Compound; Space group; Case; Functional; Remark; Result
Al2TeO6; P42/mnm; -; r2SCAN+U+rVV10; -; magnetic moment 0.00 Bohr magnetons per atom
B2NbW; Amm2; (111) surface; r²SCAN; on the WB side of (111), with the saddle 0.35 eV below the gas; dissociative adsorption barrier of gas-phase H2 (r2SCAN) 0 eV